First-principles data

| Crystal | Symmetry | System | Method | Remark | Energy of the lowest-lying plasmon mode for the most conducting or the mean polarization [eV] |
|---|---|---|---|---|---|
| CoGeSi | F-43m | - | r2SCAN, for the best-conducting or the mean polarisation | above a zero of ε1 at 1.70 eV that is too damped to count | 20.02 |
| pyrite-type Ir3Te8 | No. 148 | - | r2SCAN, for the best-conducting or the mean polarisation | - | 0.59 |
| Ni4Ca3As4 | No. 71 | - | r2SCAN, for the best-conducting or the mean polarisation | above a zero of ε1 at 0.81 eV that is too damped to count | 16.16 |
| Ag3TeSe4 | No. 65 | wavelength: 633, thickness: 10 | PBEsol, for the best-conducting or the mean polarisation | above a zero of ε1 at 3.40 eV that is too damped to count | 16.02 |